| Crystal | Space group | System | Theory | Remark | Result |
|---|---|---|---|---|---|
| GaAlAs2 | P-4m2 | +1.8% shear strain between [100] and [001] | GFN1-xTB (tight binding) | - | strain energy 0.861 meV/atom; shear stress σs 0.670 GPa |
| AlYCO | R-3m, no. 166 | - | HSE06 hybrid DFT | - | theoretical direct band gap 1.979 eV |
| WNbB2 | Amm2, no. 38 | - | M06-SX | - | theoretical bandgap 0.00 eV |
| Al2NiCo2 | R3m, no. 160 | - | MN15-L | - | net magnetization 0.64 Bohr magnetons per atom |
| C8O4S2 | Pnnm | on the lattice of C8O4Se2 | GGA-PBEsol | doubtful | directionally averaged hole effective mass (harmonic mean) 2.454 m0 |
| AlAg6Co | P4/mmm, no. 123 | +2.25% biaxial strain in the (001) plane | PBEsol+SOC | - | D(E) averaged from about 0.4 eV below to about 0.4 eV above EF 0.613 states/eV per atom; largest atomic spin magnetic moment 1.663 Bohr magnetons; maximum absolute site-resolved orbital moment m_orb 0.163 Bohr magnetons |
| CsAgF4 | P4/mmm | - | SevenNet-0 (machine-learned potential) | - | ΔHf -1.68 eV/atom |
| Cu5Pt4Co3 | P3m1, no. 156 | - | GGA-PBEsol | - | ΔHf 0.05 eV/atom |